Q: What does LDA give for the (1 1 0) AsBa₂BiHg surface (Cmc2₁) (9.2 Å thick)?
A: The ionisation energy is 2.9 eV.

Task: estimate the BLYP result for a (1 0 1) slab of Rb₂PdI₆ (rubidium hexaiodopalladate(IV)) (I4/m) (19.0 Å thick).
Answer: ionisation energy 5.3 eV

Q: What does r²SCAN+rVV10 give for the (110) surface of Sr3PbTe4 (P4/mmm) (16.4 Å film)?
A: The ionisation energy is 4.7 eV.

Task: estimate the HSE06 result for a neutral missing molybdenum atom (V_Mo) (next to 5 S and 1 Te) in a sheet of Mo₄S₅Se₂Te (36-atom simulation cell) (remark: doubtful: the run may have ended in a false, metastable or unconverged electronic or spin state).
Answer: ionisation energy 5.4 eV

Q: What does LDA give for a sheet of Sn2Mo2S5Se3 (Cm) (1 layer) (remark: doubtful)?
A: The ionisation energy is 5.7 eV.

Q: What does PBEsol give for the (1 0 0) mixed-valence perovskite AuBr₃Cs surface (7.6 Å thick)?
A: The ionisation energy is 6.4 eV.

Q: What does LDA give for the (11-20) surface of Ti2SnO6 (P-31m) (10.0 Å film)?
A: The ionisation energy is 7.7 eV.

Task: estimate the HSE06 result for the (112̄0) Cd₂MgS₄Zn surface (R3m) (4.0 Å thick).
Answer: ionisation energy 6.7 eV

Q: What does HISS give for the (100) surface of Mg3Hg2Se5 (I-4m2) (6.4 Å film)?
A: The ionisation energy is 6.0 eV.

Q: What does rev-vdW-DF2 give for a free-standing 2D crystal of Hf₂S₆Ti (P3̄1m) (2-layer)?
A: The ionisation energy is 6.3 eV.

Task: estimate the PBEsol result for a (010)-oriented film of YAlO₃ (yttrium monoaluminate) (thickness: approx. 11 Å, indexing: ordered cell).
Answer: ionisation energy 6.2 eV

Task: estimate the HISS result for the (0 1 0) Al₃As₃InSb surface (Cm) (8.3 Å thick).
Answer: ionisation energy 5.9 eV

Task: estimate the revTPSS result for the (112̄0) MgPbSe₃Sn surface (P3m1) (4.1 Å thick).
Answer: ionisation energy 5.1 eV

Q: What does vdW-DF give for the (10-11) surface of In2Te3 (R-3c) (6.1 Å film)?
A: The ionisation energy is 5.2 eV.

Task: estimate the r2SCAN result for a neutral selenium-on-indium antisite (Se_In) (site 7 of 8) in a sheet of In₈S₃Se₃Te₂ (32-atom simulation cell) (remark: doubtful: the cell, or its vacuum, may be too small for this result).
Answer: ionisation energy 5.4 eV

Q: What does rVV10 give for a free-standing 2D crystal of CrS₂ (chromium disulfide) (R3m) (4-layer) (remark: doubtful)?
A: The ionisation energy is 5.7 eV.

Q: What does r²SCAN+D3(BJ) give for the (10-10) surface of MgZn2O3 (P-3m1) (7.8 Å film)?
A: The ionisation energy is 6.3 eV.

Task: estimate the BEEF-vdW result for the (1 1 1) antifluorite magnesium methanide surface (18.8 Å thick).
Answer: ionisation energy 3.2 eV

Task: estimate the r2SCAN result for a (100) film of SrZn2As2 (about 8 Å thick (on the ordered crystal's own axes), with P for the outermost As).
Answer: ionisation energy 3.7 eV

Q: What does LAK give for a sheet of BiSe2 (C2/m) (3 layers)?
A: The ionisation energy is 5.0 eV.

Task: estimate the HSE06 result for the (112̄0) HgPSb surface (P3m1) (7.7 Å thick).
Answer: ionisation energy 4.6 eV

Task: estimate the r2SCAN result for the (0 0 1) BeI₃Rb surface (C2/m) (18.0 Å thick).
Answer: ionisation energy 6.0 eV

Task: estimate the HISS result for a free-standing 2D crystal of GaIn₂Se₂Te (Cm) (2-layer) (remark: doubtful).
Answer: ionisation energy 5.8 eV

Q: What does LDA give for the (112̄0) AlHRbSb surface (R3m) (13.1 Å thick)?
A: The ionisation energy is 3.9 eV.